Computed values

reaction Hf(NH3)Cp2Cl* → Hf(NH3)Cp2* + Cl* on Hf/N-terminated HfN(100) | rev-vdW-DF2 | Hf-Cl distance in the transition state (breaking bond): 3.31 Å | magnitude of the transition state's imaginary frequency (rigid slab): 75 cm-1 | net Bader charge on the adsorbate in the transition state: -0.50 e | zero-point correction to the forward barrier: 0.05 eV